Computed values

Sr3P6O6N8 in P-3, holes
functional: r²SCAN + SOC
thermoelectric power (TEP) at 600 K with doping of 1e+18 per cubic centimetre: 672 μV/K
thermoelectric power (TEP) at 600 K with doping of 1e+19 per cubic centimetre: 473 μV/K
thermoelectric power (TEP) at 600 K with doping of 1e+20 per cubic centimetre: 275 μV/K
thermoelectric power (TEP) at 600 K with doping of 1e+21 per cubic centimetre: 86 μV/K

Rh2VGe (rhodium vanadium germanide) in I4/mmm, No. 139
functional: DFT (PBEsol)
ω_p for majority-spin electrons: 2.7 eV
Fermi-level DOS of majority-spin electrons: 0.80 per eV per atom
electron-phonon coupling strength in the majority-spin channel: 0.86
spin-resolved λ_tr for the majority channel: 1.07
Drude plasma energy ħω_p in the minority-spin channel: 2.3 eV
minority-spin electronic density of states N_↓(E_F): 0.085 per eV per atom

Sm2O2S in P-3m1, No. 164
functional: r2SCAN meta-GGA
minimum Sm–O interatomic distance: 2.33 Å
minimum Sm–S interatomic distance: 2.94 Å

Ba-Pt-In compound BaPtIn2 in Cmcm, No. 63
functional: r2SCAN meta-GGA
ħω_ph at 50% of cumulative ρ(77 K): 8.4 meV

ErB2C2 in P4/mbm, No. 127, p-type carriers
functional: r²SCAN + SOC
remark: The undoped crystal's own electrons and holes change the coefficient by 10 μV/K or more up to 10²¹ per cm³ at 300 K, up to 10²¹ at 600 K and up to 10²¹ at 900 K, and the second set's often at heavier doping and lower temperature too. Those values, of which some even have their sign reversed, hang on the overlap, and on giving electrons and holes the same relaxation time. r2SCAN can close a real gap. In the DFT code and without spin-orbit coupling, HSE06 gives these bands no gap
thermoelectric power (TEP) at 300 K with doping of 1e+18 per cubic centimetre: -6 μV/K
thermoelectric power (TEP) at 300 K with doping of 1e+19 per cubic centimetre: -6 μV/K
thermoelectric power (TEP) at 300 K with doping of 1e+20 per cubic centimetre: -6 μV/K
thermoelectric power (TEP) at 300 K with doping of 1e+21 per cubic centimetre: -7 μV/K

NaYP2O7 in P2_1, No. 4
functional: r2SCAN meta-GGA
distance to the convex hull: 21 meV/atom
cohesive energy E_c: 5.77 eV per atom
density: 3.10 g cm⁻³

GeO2 in Ima2, No. 46
functional: r2SCAN meta-GGA
elastic modulus c44: 10.4 GPa
elastic modulus c55: 13.5 GPa
elastic modulus c66: 27.2 GPa

AgCuCdSiTe4 in I-4, No. 82
functional: r2SCAN meta-GGA
dE_g/dT at 300 K: -0.21 meV/K
zero-point motion correction to the bandgap: -36 meV
band-gap renormalisation ΔE_g at T = 300 K: -78 meV
change in band gap from 0 to 300 K: -42 meV
Tr(ε_∞)/3: 10.30